Calculated properties

Task: estimate the r2SCAN+rVV10 result for HF on β-Si3N4(0001) with surface coverages of 6.0 NH2/nm² and 6.0 NH/nm² (0.67 intact molecules per nm²).
Answer: adsorbate charge state from Bader charge analysis (net charge, electron gain negative) -0.12 e and change in vacuum level on adsorption 0.53 eV

Task: estimate the r2SCAN+rVV10 result for hexafluoroacetylacetone (enol) adsorbed on fluorinated monoclinic HfO2(001), with 7.6 bridging F per nm² (0.95 intact molecules per nm²) (remark: not checked against measurements; one of several forms of this termination; the surface is metastable, as it has a lower form; at best metastable, as a reacted form is lower in r2SCAN+rVV10).
Answer: energy of adsorption, negative when adsorption is favorable -1.38 eV

Q: What does unimolecular rate theory on ωB97M(2)//PBE0-D3(BJ) give for gaseous MoOBr (10 Pa in 100 Pa N2) (remark: the same calculation in ωB97M-V missed its lab check on main-group rates)?
A: The log10 of an upper bound on the total one-step unimolecular decomposition rate in s⁻¹ at 100 °C is -47.1, the log10 of an upper bound on the total one-step unimolecular decomposition rate in s⁻¹ at 200 °C is -35.1, the log10 of an upper bound on the total one-step unimolecular decomposition rate in s⁻¹ at 300 °C is -27.4 and the log10 of an upper bound on the total one-step unimolecular decomposition rate in s⁻¹ at 400 °C is -21.9.

Task: estimate the RPBE on rescaled rev-vdW-DF2 geometries result for Al in place of one Ni atom in the top plane of the ferromagnetic Ni(100) surface (remark: the same calculation in rev-vdW-DF2 missed its lab check on pure metals).
Answer: substitution energy of Al for Ni relative to solid Al and ferromagnetic bulk Ni -1.55 eV and energy of segregation from the corresponding site 5.2 Å deep to this site (negative if favorable) -0.02 eV

Task: estimate the rev-vdW-DF2 result for the reaction Ru(tmm)(CO)3(g) + 20/3 [Al(CH3)2Cl]2(g) + 4/3 H2(g) → RuAl2(s) + 14/3 AlH(CH3)2(g) + 20/3 Al(CH3)Cl2(g) + 2 C2H2(g) + 3 CO(g) + 32/3 CH3(g) (tmm: trimethylenemethane) (remark: this method missed its lab check, putting depositions too far uphill).
Answer: ΔE_elec of reaction 35.93 eV, Δ_rG at 200 °C, p_i = 1 bar for every gas 20.12 eV, Δ_rG at 300 °C, p_i = 1 bar for every gas 17.26 eV and Δ_rG at 400 °C, p_i = 1 bar for every gas 14.43 eV

Q: What does optB88-vdW//rev-vdW-DF2 give for the reaction CCHO* + O* → CCO* + OH* on Ru(10-11) (remark: not checked against measurements)?
A: The energy of reaction with all species adsorbed separately is 0.22 eV.

Task: estimate the DD-r2SCAN result for interstitial F next to interstitial H in InGaZnO4 (P2/m) (with its cations ordered, net spin 2 μB at charge +2 and 1 μB at charge +1) (remark: the same atoms are lower as another defect; such values missed their lab check).
Answer: vertical emission energy for radiative electron capture at charge state +2 2.09 eV and optical ionization energy (vertical) for hole detrapping from charge +2 1.99 eV

Task: estimate the HISS result for N on O's site in amorphous In-Ga-Zn oxide (In:Ga:Zn = 4:1:1) (at an O site originally bonded to In at 2.11 Å, In at 2.11 Å, In at 2.11 Å) (remark: a learned potential made the glass; not checked against measurements, and a related check on crystals missed; a single hole may be bound too weakly; one site in one model; may include the glass's own relaxation).
Answer: E_c − ε(+1/0) 1.59 eV, E_c − ε(0/−1) 0.80 eV, ε(+1/0) − E_v 1.52 eV and ε(0/−1) − E_v 2.31 eV

Q: What does binary-encounter-Bethe (BEB) theory on Hartree-Fock orbitals with an ωB97M-V threshold give for gaseous MnBr(CO)5 (name: bromopentacarbonylmanganese) (remark: not checked against measurements; its ionization threshold is unsure; Hartree-Fock's electronic state may differ from DFT's)?
A: The peak value of the total electron ionisation cross-section Q_ion is 19.4 Å² and the peak position of the electron-impact ionization cross section is 90 eV.

Task: estimate the r2SCAN+rVV10 result for Sb/GaS monolayer with one upper-face S monovacancy (one Sb atom, no substrate) (adatom arriving from the upper side, at its relaxed position, 63-atom periodic layer).
Answer: E_HOMO − E_vac (atom side) -6.18 eV and lowest unoccupied level relative to vacuum on the atom side -5.62 eV

Q: What does harmonic transition-state theory on r2SCAN+rVV10//rev-vdW-DF2 give for the reaction cyclo[C(CH3)CH2CH2CHCH]* → MeCpH* + H* on Ir(211) (MeCpH: 1-methylcyclopentadiene) (remark: the same calculation in rev-vdW-DF2 missed its lab check on barriers)?
A: The decadic logarithm of the forward rate coefficient in s⁻¹ at 200 °C is 13.0, the decadic logarithm of the forward rate coefficient in s⁻¹ at 300 °C is 13.0, the decadic logarithm of the forward rate coefficient in s⁻¹ at 400 °C is 12.9 and the log10 of the backward rate constant in site⁻¹ s⁻¹ at 300 °C and unit coverages is 4.2.

Task: estimate the r2SCAN ΔSCF on r2SCAN+rVV10 geometries result for an O atom (in a molecule with no bond to the surface; bonded to C; accepting an H bond from O) of intact adsorbed acetic acid on Si(100)-(2×1), with one OH and one H on each dimer, and every OH on the same side of the row (coverage 0.85 per nm²) (remark: not checked against measurements; at best metastable, as a reacted form is lower).
Answer: O 1s core-level shift with respect to C-bound O in gaseous AcOH -1.55 eV, O 1s XPS shift due to initial-state effects, relative to C-bound O in AcOH vapor 0.18 eV and screening contribution to the O 1s binding energy shift with respect to O bound to C in gaseous AcOH -1.73 eV

Q: What does LC-ωPBE-D3(BJ)/SMD//B3LYP-D4 give for the H3PO4 pathway for Si–N cleavage of the SiO_xN_y model cluster Si(OSiH3)2(OH)-NHSiH3 in water (explicit solvation by 3 further H2O, 1 mol dm⁻³ etchant, by an associative mechanism) (remark: this method missed its lab check; ωB97M-V's Si-N barriers are far below those from measured etch rates)?
A: The ΔG‡(25 °C, largest rise from reactants or any earlier minimum) is 37.6 kJ mol⁻¹ and the log10 k (Eyring, per bond, k in s⁻¹, 25 °C, 1 M etchant) is 6.2.

Task: estimate the transition-state theory on r2SCAN+rVV10 result for H2O adsorbed on a full inhibitor layer of butylphosphonic acid (bound by BuPO3H2 + OH* → PC4H10O3* + H2O; 3.4 per nm²) on amorphous SiO2 with 4.1 OH per 100 Å² of surface (surface cell area 1.45 nm²) (remark: this method missed its lab check on layers' densities and losses; one patch of a glass that a learned potential made; the slab has a lower form).
Answer: Arrhenius activation energy of molecular desorption at 250 °C 0.78 eV, base-10 logarithm of the Arrhenius A factor for non-dissociative desorption in s⁻¹ at 250 °C 16.1, log10 k_des (k_des in s⁻¹) for desorption of the intact molecule at 150 °C 6.8, log10 k_des (k_des in s⁻¹) for desorption of the intact molecule at 250 °C 8.6, log10 k_des (k_des in s⁻¹) for desorption of the intact molecule at 350 °C 9.8 and log10 k_des (k_des in s⁻¹) for desorption of the intact molecule at 450 °C 10.7

Q: What does ωB97M-V//ωB97X-D3(BJ) give for the gas-phase dissociation WO2Et2⁻ → W(O)Et2 + O⁻ (remark: not checked against measurements; a ground state's spin is unsure)?
A: The ΔE of dissociation at 0 K is 7.41 eV.

Q: What does r2SCAN+rVV10 give for polar orthorhombic (Pca21) HfO2 with Mg on 3.12% of the cation sites and compensating vacancies on 1.56% of the O sites ((001) film at -2% biaxial strain, one quasi-random Hf31MgO63 cell, single domain, axis 1 the long one and 3 along the polarization as counted from fluorite) (remark: not checked against measurements)?
A: The effective piezoelectric coefficient d33,f of a clamped film along the film normal is -1.47 pm/V.

Q: What does r2SCAN ΔSCF on r2SCAN+rVV10 geometries give for a surface O atom (bonded to 2 La, and to Hf of the adsorbate; 0.2 Å below the adsorbate-free surface's top heavy atom; one of 2 alike) beside the adsorbed product of the step O-H* + O-Hf(NEtMe)3* → (O)2Hf(NEtMe)2* + HNEtMe (earlier: Hf(NEtMe)4 binds at O-H and loses NEtMe as HNEtMe) on hydroxylated hexagonal La2O3(0001) (10.0 OH/nm²) (coverage 0.83 × 10¹⁴ cm⁻²) (remark: its lab check passed, but had no case like this; one of several forms of this termination; the surface is metastable, as it has a lower form; the substrate's O line converged slowly; the product may have lower forms; a little less sure, as it converged slowly)?
A: The O 1s CLS relative to the substrate component is 0.44 eV and the final-state term of ΔE_B(O 1s) relative to the substrate peak is 0.31 eV.

Q: What does PBEsol on r2SCAN+rVV10 geometries give for yttrium substituted on the hafnium site at the 180° domain wall on (100) in ferroelectric Pca2_1 HfO2 (DW type: tetragonal pattern conserved with no polar-layer offset, charge: -1, defect position in nonpolar parent cell: (0.5, 0, 0.5), DW area per defect: 51 Å², DW motion: O stays in its cation tetrahedron) (remark: not checked against measurements; the fixed cell favours places midway through a step; depends on the cell's width; uncorrected for its images' field, which can attract the wall)?
A: The activation energy of the single wall step that crosses the defect, taken in the easier direction is 0.249 eV, the migration barrier for the domain-wall step through the defect, harder direction is 0.251 eV, the overall barrier to wall passage through the defect, lower-barrier direction is 0.357 eV and the overall DW propagation barrier across the defect site (harder direction) is 0.359 eV.

Q: What does RPBE give for a silicon-on-aluminum substitution (Si_{Al}) in Ru2Al3 (I4/mmm) (2a sublattice of Al) (remark: not checked against measurements)?
A: The ΔE_f relative to the most stable Si site (Ru-rich limit set by E_f = 0 for a native defect) is 0.35 eV, the ΔE_f relative to the most stable Si site (Al-rich limit set by E_f = 0 for a native defect) is 0.35 eV and the defect formation energy relative to the lowest-energy Si site, with chemical potentials halfway between their extremes is 0.35 eV.

Task: estimate the harmonic transition-state theory on r2SCAN+rVV10//rev-vdW-DF2 result for CHCHCHCHCH* → CHCHCH* + C2H2* on Cu(111) (remark: the same calculation in rev-vdW-DF2 missed its lab check on barriers).
Answer: decadic logarithm of the forward rate coefficient in s⁻¹ at 200 °C -0.9, decadic logarithm of the forward rate coefficient in s⁻¹ at 300 °C 1.6, decadic logarithm of the forward rate coefficient in s⁻¹ at 400 °C 3.3 and log10 of the backward rate constant in site⁻¹ s⁻¹ at 300 °C and unit coverages 6.5

Q: What does RPBE ΔSCF on r2SCAN+rVV10 geometries give for an O atom (bonded to C) of intact adsorbed CO on bare NiSi(010), in the setting Pnma, whose b is the shortest axis (coverage 0.89 per nm²) (remark: its lab check passed, but had no case like this; the thin slab distorts; the surface is metastable, as it has a lower form)?
A: The oxygen 1s electron binding energy below the Fermi level after calibration against a single experimental peak is 532.71 eV.

Task: estimate the ωB97M-V//ωB97X-D3(BJ) result for WSCl3⁻ formation by electron attachment to gas-phase WSCl4 with loss of a neutral chlorine atom (remark: not checked against measurements).
Answer: thermodynamic threshold energy at 0 K 0.13 eV

Q: What does r2SCAN+rVV10 give for AlMe2Cl adsorbed on bare amorphous Al2O3 (0.90 intact molecules per nm²) (remark: one small patch, and a learned potential made the glass; at best metastable, as a reacted form is lower in r2SCAN+rVV10)?
A: The E_def(surface) is 0.67 eV, the ΔE_def of the adsorbate is 0.82 eV, the ΔE_int of the deformed adsorbate and slab is -4.33 eV and the non-local van der Waals contribution to the adsorption energy is -0.27 eV.

Q: What does r2SCAN-D4//ωB97X-D3(BJ) give for the gas-phase dissociative electron attachment e⁻ + ZnEt2(SMe2) → ZnEt(SMe2) + C2H5⁻ (remark: not checked against measurements)?
A: The thermodynamic threshold energy at 0 K is 3.04 eV.